DFT results

V6RuPd (space group Pm-3), neutral Pd vacancy, 32-atom cell by MS-PBEl => density of states within about 0.4 eV of the Fermi energy 1.006 states/eV per atom
Al$_2$La$_3$ (space group P4/mbm) by HSE06 => density of states within about 0.4 eV of the Fermi energy 0.910 states/eV per atom
BiIrO$_4$, slab model of the (001) surface, ca. 7 Å thick, in the ordered crystal's own setting, outermost Bi sites occupied by P by HSE06 => calculated lowest direct bandgap 0.847 eV
Al$_3$Ti$_6$C$_2$N (space group P6$_3$22) by vdW-DF-cx (remark: doubtful: it includes the strain energy of another functional's geometry) => excess enthalpy over a mechanical mixture of P63/mmc Ti$_2$AlN and P63/mmc Ti$_2$AlC -12.53 meV atom⁻¹